Calculated properties

We ran PBEsol on HSE06 geometries on the Mo_{i} defect in monoclinic hafnium dioxide (+2 charge state, spin-1, near-Ci geometry) (remark: the ground state is unsure) and found that its combined contribution of all hafnium atoms to the net spin magnetisation is 0.08 electrons, its combined contribution of all molybdenum atoms to the net spin magnetisation is 1.43 electrons and its combined contribution of all oxygen atoms to the net spin magnetisation is 0.50 electrons.